## Y12Co5Bi (110) in No. 71
r²SCAN results
surface energy σ: 1.03 J m-2